DFT results

At the MACE-MPA-0 (machine-learned potential) level, MoSi3C4 (P3m1, #156) (remark: without LO-TO splitting) shows a highest optical phonon frequency at Γ of 809 cm⁻¹. According to r2SCAN+rVV10, CrCuTe4 (P2/m, #10) (+3% biaxial strain parallel to (100), zero out-of-plane strain) has a net magnetization of 0.49 μ_B/atom. According to PET-OMAD-S (machine-learned potential), Ti2AuC (P63/mmc) has a C44 of 46.85 GPa, a VRH Poisson's ratio of 0.327, a polycrystalline longitudinal sound velocity of 5.028 km s⁻¹, a polycrystalline shear wave velocity of 2.552 km s⁻¹ and a θD from elastic constants of 358.0 K. At the r2SCAN level, FrCs3Cl4 (Cmmm, #65) (remark: without LO-TO splitting) shows a highest optical phonon frequency at Γ of 136 cm⁻¹. According to PBEsol, CdHgSb2As2 (Pm, #6) has a crystal density of 7.922 g cm⁻³, an average nearest-neighbour interatomic distance of 2.804 angstrom, a mean interatomic distance between mercury and its 6 nearest neighbouring atoms of 3.041 angstrom and a mean interatomic distance between cadmium and its 6 nearest neighbouring atoms of 3.026 angstrom. According to LMBJ, Mg3Cd2ZnS6 (P3m1, #156) has an orientationally averaged effective hole mass (harmonic average) of 0.872 m_0. According to PBEsol, Sn2CN4 (Aea2, #41) has a ΔHf of 0.28 eV/atom. At the LDA level, Hf4Si2AsPTe4 (I-42m, #121) (remark: doubtful: it includes the strain energy of another functional's geometry) shows a mixing enthalpy with respect to P-4m2 Hf2SiAsTe2 and P-4m2 Hf2SiPTe2 of 0.703 meV/atom. According to PBEsol, Ge3Si (P-4m2) (at 6 GPa) (remark: doubtful) has an electron effective mass m* of 0.38 m_0. According to HSE06, RbBiSTe (R3m, #160) (remark: without LO-TO splitting) has a highest optical phonon frequency at Γ of 208 cm⁻¹. According to r2SCAN+D3(BJ), HfAuCl6 (P-1, #2) has a crystal density of 4.898 g cm⁻³, an average nearest-neighbour interatomic distance of 2.420 angstrom, a lattice parameter a of 5.974 angstrom, a b lattice parameter of 6.455 angstrom, a length of lattice vector c of 6.581 angstrom and a ⟨d⟩ from the Hf site to its 6 NNs of 2.456 angstrom. According to vdW-DF3-opt2, AuInSn (Pmn21, #31) has a computed Eg of 0.00 eV. At the rVV10 level, NiGa2S4 (nickel gallium sulfide) (C2/m, #12) (uniaxial strain ∥ [010]: -4.5%) shows a net magnetization of 0.00 μ_B/atom. At the PBEsol level, Y3SiC (Pm-3m, #221) shows a bulk elastic modulus of 92 GPa. At the PBEsol+DMFT level, TiSi4C5 (P3m1) shows a computed Eg of 1.10 eV. At the PBEsol level, Hf2NiAl3 (R-3m, #166) shows an atomic volume of 15.9 Å³/atom. According to PBEsol0, rock-salt calcium oxide (Fm-3m, #225) (under biaxial strain of -2% in the (110) plane) has a computed Eg of 5.86 eV. When unstrained CaO (NaCl type, Fm-3m) is measured, the band gap is 7.0 eV (approximate value). At the LDA level, In2LuAlSe6 (R3, #146) (remark: doubtful: it includes the strain energy of another functional's geometry) shows a ΔHf of -0.85 eV/atom. At the optB86b-vdW level, PbHgSSe (P3m1, #156) shows an orientationally averaged effective hole mass (harmonic average) of 0.570 m_0. According to LDA, Mg2HgZn2Se5 (I-4m2, #119) (pressure: 1.5 GPa) has a computed Eg of 0.92 eV. At the optPBE-vdW level, WO2 (tungsten dioxide) (C2/c, #15) shows a computed Eg of 0.00 eV. At the PBEsol level, Li2ZnGeS4 (I-42m, #121) shows a GH of 20.52 GPa, an E_Hill of 53.95 GPa, a C11 of 70.41 GPa, a C12 of 49.69 GPa and a C13 of 34.03 GPa. At the HSE06 level, B7NP6 (I-4m2, #119) shows an atomic volume of 10.7 Å³/atom. At the r2SCAN level, AlB2-type calcium disilicide shows a crystal density of 2.623 g cm⁻³, an average nearest-neighbour interatomic distance of 2.613 angstrom, a lattice parameter a of 4.038 angstrom, a length of lattice vector c of 4.315 angstrom and a ⟨d⟩ from the Ca site to its 12 NNs of 3.176 angstrom. As measured, CaSi2 (R-3m) has a density of 2.5 g/cm³ (298 K).